{"formula": "Ca1 Cs1 F7 Hf1", "sg": "Cmcm", "xc": "r2SCAN", "conduction-band effective mass [m_0]": 1.30}